Calculated properties

Within DFT (r2SCAN), neutral nitrogen at an interstitial site (N_i) in TaTi2C2Si (P-3m1) (simulation box of 48 atoms) is found to have a largest shift of a host atom of 0.081 Å. Within DFT (r2SCAN), a neutral vanadium interstitial in VSiC2 (P3m1) (simulation box of 48 atoms) is found to have a largest shift of a host atom of 1.309 Å. A neutral arsenic interstitial (As_i) in Sc3CAs (Cmcm) (simulation box of 30 atoms) was studied in DFT (r2SCAN), where its largest shift of a host atom equals 2.382 Å. Within DFT (r2SCAN), neutral copper at an interstitial site (Cu_i) in ZnSnO3 (R32) (simulation box of 40 atoms) is found to have a largest shift of a host atom of 0.719 Å. A neutral H interstitial in CaCuF6 (R-3) (32-atom cell) was studied in DFT (r2SCAN), where its largest shift of a host atom equals 0.353 Å. Within DFT (r2SCAN), a neutral zinc interstitial (Zn_i) in SrZn2P2 (P-3m1) (simulation box of 30 atoms) is found to have a largest shift of a host atom of 0.122 Å. Neutral hydrogen at an interstitial site (H_i) in CrCo2Ga (P4/mmm) (simulation box of 32 atoms) was studied in DFT (r2SCAN), where its largest shift of a host atom equals 0.060 Å. Within DFT (r2SCAN), a neutral H interstitial in Na2NiPbO4 (P2/m) (32-atom cell) is found to have a largest shift of a host atom of 0.326 Å. Within DFT (r2SCAN), a neutral Al vacancy (6-fold site) in Sc3CoAl5 (Amm2) (36-atom cell) is found to have a largest shift of a host atom of 0.607 Å. A neutral N interstitial in Ta8Mo (I4/mmm) (27-atom cell) was studied in DFT (r2SCAN), where its largest shift of a host atom equals 0.364 Å. Within DFT (r2SCAN), a neutral C interstitial in Zr3Co2Cu3 (P31m) (24-atom cell) is found to have a largest shift of a host atom of 0.118 Å. Within DFT (r2SCAN), a neutral silver interstitial (Ag_i) in Ca2AgZn5 (P21/m) (simulation box of 32 atoms) is found to have a largest shift of a host atom of 0.728 Å. Within hybrid DFT (HSE06), a neutral magnesium interstitial (Mg_i) in Mg2Cd5ZnS8 (Cm) (simulation box of 32 atoms) is found to have a largest shift of a host atom of 1.462 Å. Within DFT (r2SCAN), neutral hydrogen at an interstitial site (H_i) in Ba8ZnGa2 (P-1) (simulation box of 33 atoms) is found to have a largest shift of a host atom of 0.298 Å. A neutral potassium interstitial (K_i) in KCu3Se2 (C2/m) (simulation box of 36 atoms) was studied in DFT (r2SCAN), where its largest shift of a host atom equals 0.647 Å. Within DFT (r2SCAN), neutral copper at an interstitial site (Cu_i) in CaCoS2O8 (C2/m) (simulation box of 36 atoms) is found to have a largest shift of a host atom of 0.361 Å. Within DFT (r2SCAN), neutral oxygen at an interstitial site (O_i) in Ta2W2VC5 (I4/mmm) (simulation box of 50 atoms) (remark: doubtful: the cells may differ in a second way, such as a distortion that only some of them made, so their differences needn't come from the stated change) is found to have a largest shift of a host atom of 0.291 Å. A neutral Ga interstitial in ZrGaSe (P4/nmm) (24-atom cell) was studied in DFT (r2SCAN), where its largest shift of a host atom equals 0.256 Å. Within DFT (r2SCAN), a neutral selenium interstitial (Se_i) in Cd8S3Se5 (P3m1) (simulation box of 48 atoms) is found to have a largest shift of a host atom of 1.135 Å. Within DFT (r2SCAN), a neutral Se-on-Au antisite in KNaAu2Se2 (Amm2) (24-atom cell) is found to have a largest shift of a host atom of 0.566 Å. Neutral antisite copper on the sulfur sublattice (Cu_S) in BaLaCuS2Se (Cmcm) (simulation box of 36 atoms) was studied in DFT (r2SCAN), where its largest shift of a host atom equals 0.180 Å. A neutral titanium interstitial (Ti_i) in Ti7MoC4 (R3m) (simulation box of 24 atoms) was studied in DFT (r2SCAN), where its largest shift of a host atom equals 0.528 Å. Within DFT (r2SCAN), neutral fluorine at an interstitial site (F_i) in GeSi7C7Sn (Pmm2) (simulation box of 32 atoms) is found to have a largest shift of a host atom of 0.202 Å. Within r²SCAN+D3(BJ), neutral carbon at an interstitial site (C_i) in Ta3S2 (I4/mmm) (simulation box of 25 atoms) is found to have a largest shift of a host atom of 0.980 Å. Neutral hydrogen at an interstitial site (H_i) in K2RuF2Cl4 (C2/m) (simulation box of 36 atoms) was studied in DFT (r2SCAN), where its largest shift of a host atom equals 0.025 Å. Neutral hydrogen at an interstitial site (H_i) in Ru3Sn2S2 (R-3m) (simulation box of 28 atoms) was studied in DFT (r2SCAN), where its largest shift of a host atom equals 0.242 Å. Neutral lithium at an interstitial site (Li_i) in SrPb2O2Cl2 (C2/m) (simulation box of 28 atoms) was studied in r²SCAN+rVV10, where its largest shift of a host atom equals 0.440 Å. Neutral oxygen at an interstitial site (O_i) in Si3C (Cmcm) (simulation box of 32 atoms) was studied in DFT (r2SCAN), where its largest shift of a host atom equals 0.352 Å. Neutral hydrogen at an interstitial site (H_i) in Cu9ZnGa2 (P4/mmm) (simulation box of 48 atoms) was studied in DFT (r2SCAN), where its largest shift of a host atom equals 0.046 Å. Neutral oxygen at an interstitial site (O_i) in YScIn2N4 (Cmmm) (simulation box of 32 atoms) was studied in DFT (r2SCAN), where its largest shift of a host atom equals 0.646 Å. Neutral helium at an interstitial site (He_i) in AuAg2GeSe4 (I-4) (simulation box of 32 atoms) was studied in DFT (r2SCAN) (remark: doubtful: the cells may differ in a second way, such as a distortion that only some of them made, so their differences needn't come from the stated change), where its largest shift of a host atom equals 0.480 Å. Within DFT (r2SCAN), neutral antisite scandium on the magnesium sublattice (Sc_Mg) in MgSc2Zn (P4/mmm) (simulation box of 32 atoms) is found to have a largest shift of a host atom of 0.125 Å.